Simulation summary

When the reaction cyclo[CH(SiH2)CHCHCHCH]* → cyclo[CH(SiH)CHCHCHCH]* + H* on Si-terminated Mo5Si3(110) is calculated with rev-vdW-DF2, the Si–H distance in the transition state, breaking bond is 2.33 angstrom, the ν‡ (magnitude of the imaginary frequency, fixed slab) is 87 cm⁻¹, the net atomic Bader charges summed over the adsorbate in the transition state is -1.27 e and the ZPVE correction to the forward barrier height is -0.05 eV. We ran rev-vdW-DF2 on the sublimation 1/4 Ag4(C10H17N2)4(s) → AgC10H17N2(g) (C10H17N2 has SMILES CC1(C)CC2CC(C)(C)[N-]C2=N1) (molecular crystal, space group Fddd, 2 formula units per primitive cell, an ordered model of a disordered crystal) (remark: this method missed its lab check on differences between like compounds; probably too high, as the crystal has no thermal expansion or disorder) and found that its Δ<sub>sub</sub>S at 298 K and 1 bar is 246 J/(mol K). When Mg and Si co-doped wurtzite AlN (16.7% and 16.7% of cation sites, respectively) ((0001)-oriented film at +2% biaxial strain, single Al<sub>32</sub>Mg<sub>8</sub>Si<sub>8</sub>N<sub>48</sub> special quasirandom structure, lowest unconstrained polarization-switching path found for 48 formula units) is calculated with r2SCAN+rVV10 (remark: not checked against measurements), the switching barrier E<sub>b</sub> is 79.6 meV per formula unit. We ran HSE on Y substituting for Hf at the (011) twin boundary in monoclinic HfO2 (charge -1, one solute atom per 1.13 nm²) (remark: not checked against measurements; no finite-size charge correction; the two grains differ in potential) and found that its energy of the solute at its most stable segregation site minus that on a substitutional site in bulk HfO<sub>2</sub> is -0.94 eV. When an O atom (neighbours Ga at 1.83 Å (which has 4 O), Zn at 1.93 Å (5 O), In at 2.25 Å (6 O)) in amorphous oxide with a metal composition of In:Ga:Zn = 2:1:1 (non-defective cell, melt-quench realization 8) is calculated with HSE06 ΔSCF on r2SCAN geometries (remark: not checked against measurements; a learned potential made the glass), the O 1s core-level binding energy shift relative to the O average in the defect-free film is -0.34 eV. We ran r²SCAN on an O atom (bonded to 1 In and 3 Zn; 2.68 Å from the defect) at an O vacancy with one H 3.6 Å away (charge -1; as H on metal; the missing O was bonded to 2 In and 2 Zn; the metals nearest to the vacant site are In at 1.8 Å, In at 2.1 Å, Zn at 2.3 Å, Zn at 2.4 Å and In at 3.5 Å) in amorphous oxide with a metal composition of In:Ga:Zn = 1:1:4 (remark: such values missed their lab check; a learned potential made the glass; it may ionize in a larger cell; metals trap two of the electrons, and in HSE06 such forms are almost never as stable as charge +1) and found that its C_Q (e²qQ/h) of ¹⁷O is 1.69 MHz and its η<sub>Q</sub> is 0.18. We ran HSE on Zn on Si's site near the interface of amorphous SiO2 on amorphous InGaZnO4 (1.1 Å into the amorphous SiO2 from interface 1, at a site bonded to 4 O) (remark: one site in one model; involves a charge at which the stack's own anions bond to each other; not converged with the cell's size; this method missed its lab check; includes rebonding) and found that its mass-weighted distortion ΔQ (+2/+1) is 11.8 amu^½ Å. We ran HSE06-D3(BJ)//r2SCAN+rVV10 on the etch step ClF3(g) → ClF2 (on 1 S and 1 Zn) + F (on 1 Zn) (ClF3 breaking its Cl-F bond) on clean ZnS(110) in the B3 (zinc-blende) structure (surface area of 1.22 nm² per cell) (remark: not checked against measurements) and found that its binding energy of the reactant on the surface before reaction (negative if bound) is -0.91 eV and its reaction energy from the separated reactants to the product is -1.29 eV. When the etch step F2(g) → F (on a further Ge) + F (on the site's own Ge), with none of the surface's bonds parted, though Ge-Ge is stretched to 3.0 Å (the first reaction of F2 near the Ge-Ge back bond of (*Ge)2(*GeH)GeH) on Ge(100)-2×1 with the dangling bond of every dimer atom saturated by one H (simulation cell of 1.28 nm²) is calculated with rev-vdW-DF2//r2SCAN+rVV10 (remark: not checked against measurements), the reaction energy from separated reactants to product is -4.47 eV. When the cleavage of the Ga–O bond by HF in water for the GaF<sub>2</sub>(H<sub>2</sub>O)-OGa(OH)<sub>2</sub>(H<sub>2</sub>O) cluster model of Ga<sub>2</sub>O<sub>3</sub> (1 M etchant, 3 more waters treated explicitly, bond from the metal to the incoming group forms first) is calculated with LC-ωPBE-D3(BJ)/SMD//B3LYP-D4 (remark: this method missed its lab check; the change with temperature is unreliable; the metal has fewer neighbors than in many solids, so may react far more easily than its film; the metal may hold too few waters; ωB97M-V's barriers on metals are below measured ones; forms with a further bridge, which can be much lower, were left out), the log10(k<sub>Eyring</sub>/s⁻¹) per bond at 80 °C with 1 mol/L etchant is 7.4. We ran GGA-PBEsol on the band of the symmetric stretch of H bonded to Mo and Si (mixed with the antisymmetric stretch of H bonded to Mo and Si; 2 modes per cell) at the reacting site before the step Cl* + SiH3* → SiH3Cl (earlier: SiH3Cl dissociates at its bond to Cl) on bare Mo(110) (1.1 nm² cell) (remark: such values missed their lab check in r2SCAN+rVV10) and found that its ω<sub>harm</sub> (intensity-weighted mean) is 1546 cm⁻¹. We ran PBEsol on rescaled r2SCAN geometries on an additional O atom in a-Ru<sub>70</sub>Ta<sub>30</sub> (in one cell, at the most stable site, with nearby atoms Ta 2.02, Ta 2.07, Ta 2.09, Ru 2.27 Å away, without zero-point energy) (remark: not checked against measurements; the glass itself settled at a site, which makes this unsure; a most stable site has a host atom moved to another place, and a lower one may have been missed; a learned potential made the glass) and found that its dissolution energy per atom from gaseous triplet O<sub>2</sub> at the most stable site is -2.51 eV. When a Si dangling bond (backed by three O) near the interface of SiO2 on Si0.75Ge0.25(001) strained to Si (3.6 Å into the amorphous SiO2 from interface 2, total charge 0, reaction: Si-H + H2S → Si-SH + H2) is calculated with HSE06 + transition-state theory with a kT/h prefactor (remark: one path at one site in one model; the products have a lower arrangement; not checked against measurements), the log10(k<sub>reverse</sub> [s⁻¹]) at 125 °C, incl. ZPE is -11.5 and the log10(k<sub>reverse</sub> [s⁻¹]) at 400 °C, incl. ZPE is -1.3. We ran GGA-PBEsol on the band of the bend of OH bonded to two Zn (the lower in wavenumber of 2 such; one mode per cell) at the reacting site before the step O-H* + O-SiH3* → (O)2SiH2* + H2 (earlier: SiH3(NiPr2) binds at O-H and loses NiPr2 as HNiPr2) on amorphous InGaZnO<sub>4</sub> with 6.9 OH/nm² (in-plane cell area of 1.2 nm²) (remark: not checked against measurements; one small patch, and a learned potential made the glass; less sure, as it couples to atoms that were held; rough, from few k-points) and found that its infrared intensity per cell, sum of the two in-plane polarizations is 110 km/mol. We ran HSE06 ΔSCF on r2SCAN+rVV10 geometries on a surface F atom (bonded to Si, and to Al of the adsorbate; level with the adsorbate-free surface's top heavy atom) beside intact adsorbed AlMe2Cl on β-Si3N4(0001) with 6.0 F and 6.0 NH per nm² (coverage 0.67 per nm²) (remark: its lab check passed, but had no case like this) and found that its binding energy E<sub>b</sub> of the fluorine 1s level with respect to the vacuum level of the surface without adsorbates (calibrated to one measured line) is 692.90 eV. We ran LAK on r2SCAN geometries on an O atom (bonded to 3 Ga at 1.83 to 1.93 Å) in amorphous form of Ga<sub>2</sub>O<sub>3</sub> (non-defective cell, melt-quench realization 7) (remark: such values missed their lab check; a learned potential made the glass) and found that its C_Q (e²qQ/h) of ¹⁷O is 5.18 MHz. We ran LAK on r2SCAN geometries on a Ga atom (neighbours O at 1.82, 1.84 and 1.88 Å; H at 1.56 Å; nearest metal Ga at 2.98 Å; 1.56 Å from the defect) at an O vacancy holding one H (charge -1; as H on metal; the missing O was bonded to 2 In and 1 Ga; nearest metals Ga at 1.9 Å, In at 2.3 Å, In at 2.5 Å, In at 3.6 Å and Ga at 3.7 Å) in amorphous In-Ga mixed oxide with a molar In-to-Ga ratio of 1:1 (remark: such values missed their lab check; a learned potential made the glass; it may ionize in a larger cell; metals trap two of the electrons, and in HSE06 such forms are almost never as stable as charge +1) and found that its ⁷¹Ga quadrupole coupling C_Q (eQV_zz/h) is -21.5 MHz and its η<sub>Q</sub> is 0.69. We ran RPBE on diffusion of the N self-interstitial along the Σ11 (113)[1-10] symmetric tilt grain boundary in rock-salt TiN (remark: not checked against measurements) and found that its E<sub>m</sub> along [1-10] is 0.99 eV, its E<sub>m</sub> along [33-2] is 2.38 eV, its excess migration barrier over bulk for the easiest direction is 0.32 eV and its migration barrier in the easiest direction minus the bulk's, plus the segregation energy is -4.35 eV. When a Zr atom (bonded to 5 O at 2.01 to 2.33 Å and 1 Hf at 3.63 Å; 1.9 Å from the defect's centre; 3.7 Å into the amorphous Hf0.5Zr0.5O2 from the interface) at an O vacancy (charge 0; 2.7 Å into the amorphous Hf0.5Zr0.5O2 from the interface) in a stack of a-Hf<sub>0.5</sub>Zr<sub>0.5</sub>O<sub>2</sub>-coated a-SiO<sub>2</sub> is calculated with HSE06 ΔSCF (remark: atoms' shifts narrowly missed their lab check; one small model of the interface), the core-level shift (CLS) of Zr 3d from its mean binding energy inside the pristine (defect-free) amorphous Hf<sub>0.5</sub>Zr<sub>0.5</sub>O<sub>2</sub> is -1.14 eV. When an In atom (bonded to 5 O; 3.90 Å from the defect) at interstitial H (charge -1; as H on metal; nearest metals Zn at 1.7 Å, In at 2.0 Å, Zn at 2.5 Å, In at 3.1 Å and In at 3.3 Å) in amorphous In-Zn oxide (In:Zn = 2:1) is calculated with r²SCAN (remark: not checked against measurements; a learned potential made the glass; usually not the lowest form at this charge; includes a lasting rearrangement of the glass; without the cell's charged background, about 0.2 eV higher per unit of positive charge; with the core hole its sign may differ), the In 1s XPS binding energy shift (initial-state approximation) referenced to the mean of all In sites in the defect-free film is -0.47 eV and the In 1s binding energy shift in the initial-state approximation, relative to the same atom without the defect is 0.10 eV. When Si interstitial at the C-core 90° Shockley partial dislocation in SiC (F-43m) (Burgers vector 1/6⟨112⟩, line along ⟨110⟩, glide plane (111), core structure: glide set, with the double-period reconstruction, one defect per 12.3 Å of line) is calculated with HSE06 on r2SCAN geometries (remark: the same calculation in r2SCAN missed its lab check in Si; an electronic state is unsure), the binding energy to the dislocation (positive = attractive) for a mid-gap Fermi level, charge state +1 at the core and +3 in the bulk is 4.93 eV, the dislocation binding energy of the defect with charge +2, positive if attractive is 5.44 eV and the dislocation binding energy of the defect with charge 0, positive if attractive is 6.37 eV. We ran r2SCAN+rVV10 on an antiparallel bilayer of CaI2 sliding from AbC AcB to AbC BaC stacking (sites lettered from the bottom, anions in capitals) (remark: not checked against measurements) and found that its line energy of a shear domain wall in the Frenkel-Kontorova model is 0.379 eV/nm, its γ<sub>DW</sub> (tensile, Frenkel-Kontorova) is 0.599 eV/nm and its tensile domain wall width (Frenkel-Kontorova model) is 4.89 nm. When a polar o-phase (Pca21) Hf<sub>0.5</sub>Zr<sub>0.5</sub>O<sub>2</sub> (010) film with 6 layers of metal ions and vacuum on both sides (polar axis c, Hf and Zr in alternate planes, 2×1 cell, bare, doped with 1 Ge for Hf per 53 Å² cell, dopants in the middle layers) is calculated with r2SCAN+rVV10 (remark: not checked against measurements; the k-mesh can miss a band edge), the IP (surface with the higher vacuum level) is 8.14 eV, the surface ionization potential on the side where the vacuum level lies lower is 7.90 eV, the electron affinity referenced to the higher of the slab's two vacuum levels is 4.38 eV, the electron affinity χ at the face with the lower vacuum level is 4.14 eV and the theoretical VBM–CBM gap (counting any surface states) is 3.76 eV. When the reaction O-SiH2(NEt2)* + OH → O-SiH(NEt2)(OH)* + H (ligand's substitution by a radical; following O-H* + SiH2(NEt2)2 → O-SiH2(NEt2)* + HNEt2; the grafted Si is bonded to one O of the surface) on α-cristobalite SiO2(101) with 4.9 single silanols per nm² (1.63 nm² cell) is calculated with ωB97M-V//r2SCAN+rVV10 (remark: not checked against measurements), the energy of reaction between isolated reactants and isolated products is -1.87 eV and the energy of the adsorbed products relative to the separated reactants, before desorption is -1.45 eV.